{"compound": "NbWMo₂S₈", "space_group": "P3m1", "system": "Sb_Mo center (site 2 of 2), 1/6 substitution", "method": "PBE+D3(BJ)", "substitution energy E_sub [eV]": 4.88}